Computed values

formula & space group & functional & result \\
\hline
LaMgCuGa & #216 & r2SCAN meta-GGA & electrons per atom (filled shells, Ga 4s) 1.3; band centre from the Fermi level (filled shells, Ga 4s) -6.11 eV; electrons per atom (filled shells, Ga 4p) 2.5; band centre from the Fermi level (filled shells, Ga 4p) -1.97 eV \\
La$_2$S$_6$O$_{21}$ & #2 & r2SCAN meta-GGA & electrons per atom (filled shells, La 5d) 1.0; band centre from the valence band top (filled shells, La 5d) -4.68 eV; electrons per atom (filled shells, La 4f) 0.2; band centre from the valence band top (filled shells, La 4f) -2.96 eV; electrons per atom (filled shells, S 3p) 1.3; band centre from the valence band top (filled shells, S 3p) -6.37 eV \\
Sr2PdSi2 & C2/m & r2SCAN meta-GGA & electrons per atom (filled shells, Pd 4d) 9.5; band centre from the Fermi level (filled shells, Pd 4d) -3.21 eV; electrons per atom (filled shells, Si 3p) 3.5; band centre from the Fermi level (filled shells, Si 3p) -2.17 eV \\
SiH$_3$I & #14 & r2SCAN+rVV10 & electrons per atom (filled shells, Si 3p) 2.4; band centre from the valence band top (filled shells, Si 3p) -2.89 eV; electrons per atom (filled shells, H 1s) 1.1; band centre from the valence band top (filled shells, H 1s) -3.71 eV; electrons per atom (filled shells, I 5p) 5.2; band centre from the valence band top (filled shells, I 5p) -0.97 eV \\
Tl$_4$SeIF & #11 & r2SCAN+rVV10 & electrons per atom (filled shells, Tl 6s) 1.8; band centre from the valence band top (filled shells, Tl 6s) -4.76 eV; electrons per atom (filled shells, Tl 6p) 0.8; band centre from the valence band top (filled shells, Tl 6p) -3.32 eV; electrons per atom (filled shells, Se 4p) 4.5; band centre from the valence band top (filled shells, Se 4p) -1.71 eV \\
C$_{24}$H$_{20}$Br$_2$N$_2$O$_4$ & #2 & r2SCAN+rVV10 & electrons per atom (filled shells, N 2p) 3.3; band centre from the valence band top (filled shells, N 2p) -3.06 eV; electrons per atom (filled shells, Br 4p) 5.0; band centre from the valence band top (filled shells, Br 4p) -2.11 eV \\
LiTl & Cmce & r2SCAN meta-GGA & electrons per atom (filled shells, Tl 6s) 1.5; band centre from the Fermi level (filled shells, Tl 6s) -6.27 eV; electrons per atom (filled shells, Tl 6p) 2.1; band centre from the Fermi level (filled shells, Tl 6p) -2.20 eV \\
Mg$_6$Pd$_5$Pt & #65 & r2SCAN meta-GGA & electrons per atom (filled shells, Pd 4d) 9.7; band centre from the Fermi level (filled shells, Pd 4d) -3.25 eV; electrons per atom (filled shells, Pt 5d) 9.4; band centre from the Fermi level (filled shells, Pt 5d) -3.40 eV \\
ZnVO(PO4) & C2/c & r2SCAN+U & electrons per atom (filled shells, O 2p) 5.1; band centre from the valence band top (filled shells, O 2p) -4.91 eV \\
V$_3$Mo$_2$Cr$_2$ & #12 & r2SCAN meta-GGA & electrons per atom (filled shells, V 3d) 3.9; band centre from the Fermi level (filled shells, V 3d) -1.63 eV; electrons per atom (filled shells, Mo 4d) 5.4; band centre from the Fermi level (filled shells, Mo 4d) -2.32 eV; electrons per atom (filled shells, Cr 3d) 5.1; band centre from the Fermi level (filled shells, Cr 3d) -1.84 eV \\
Tl$_2$MnGaO$_6$ & #1 & r2SCAN meta-GGA & electrons per atom (filled shells, Tl 6s) 0.8; band centre from the valence band top (filled shells, Tl 6s) -6.52 eV; electrons per atom (filled shells, Tl 6p) 0.7; band centre from the valence band top (filled shells, Tl 6p) -4.26 eV; electrons per atom (filled shells, Mn 3d) 4.9; band centre from the valence band top (filled shells, Mn 3d) -3.22 eV \\
CaAl$_2$Si$_3$O$_{10}$ & #9 & r2SCAN meta-GGA & electrons per atom (filled shells, Al 3p) 0.7; band centre from the valence band top (filled shells, Al 3p) -3.63 eV; electrons per atom (filled shells, Si 3p) 0.9; band centre from the valence band top (filled shells, Si 3p) -4.30 eV; electrons per atom (filled shells, O 2p) 5.2; band centre from the valence band top (filled shells, O 2p) -2.61 eV \\